Formula; Space group; System; Functional; Remark; Reduction of the lattice thermal conductivity at 300 K [%]; Added thermal resistivity at 300 K [m K/kW]
3C-SiC; -; Zr incorporated on the Si sublattice, defect conc. 1E20/cm³, charge 0; PBEsol (partly with r2SCAN force constants) + T-matrix and Boltzmann transport; "the same calculation in r2SCAN missed its lab check; may not be converged in the phonon mesh; from a small supercell, whose images affect the defect strongly"; 60; 3.1
aluminum nitride (AlN); -; O interstitial defect, neutral defects, 1 × 10²⁰ cm⁻³, directionally averaged; r2SCAN + T-matrix and Boltzmann transport; this method missed its lab check; 44; 2.3
Si; -; substitutional Zn impurity, 1×10^20 uncharged defects per cm³, each with 2 unpaired electrons; PBEsol (partly with r2SCAN force constants) + T-matrix and Boltzmann transport; "the same calculation in r2SCAN missed its lab check; leaves out scattering by the defect's spin or reorientation; rough, as its electronic state depends on the k-points"; 53; 8.5
cubic BN; F-43m; P incorporated on the B sublattice, q = +1, S = 1/2, n_def = 1 × 10²⁰ cm⁻³, no scattering by free electrons or holes; PBEsol (partly with r2SCAN force constants) + T-matrix and Boltzmann transport; "the same calculation in r2SCAN missed its lab check on dopants that give free carriers; the defect's scattering is probably a little low; leaves out scattering by the defect's spin or reorientation"; 46; 1.0
corundum (Al2O3); -; Li interstitial defect, charge state +1, free-carrier scattering neglected, defect concentration 1 × 10²⁰ cm⁻³, directionally averaged; PBEsol (partly with r2SCAN force constants) + T-matrix and Boltzmann transport; "the same calculation in r2SCAN missed its lab check on dopants that give free carriers; the defect's scattering is probably a little low"; 7.9; 2.3
zinc-blende BP; F-43m; Cl on P's site, charge +2, no free-carrier scattering, 1e20 defects/cm³; HSE06 (partly with r2SCAN force constants) + T-matrix and Boltzmann transport; "the same calculation in r2SCAN missed its lab check on dopants that give free carriers; from a small supercell, whose images affect the defect strongly"; 65; 3.5
bixbyite In2O3; Ia-3; Co on In's site, S6-symmetric In site, neutral, 1e20 defects/cm³; PBEsol (partly with r2SCAN force constants) + T-matrix and Boltzmann transport; the same calculation in r2SCAN missed its lab check; 5.7; 4.7
zinc oxide (ZnO); -; Ge incorporated on the Zn sublattice, charge state +2, free-carrier scattering neglected, defect concentration 1 × 10²⁰ cm⁻³, directionally averaged; r2SCAN + T-matrix and Boltzmann transport; "this method missed its lab check on dopants that give free carriers; the defect's scattering is probably a little low"; 23; 6.1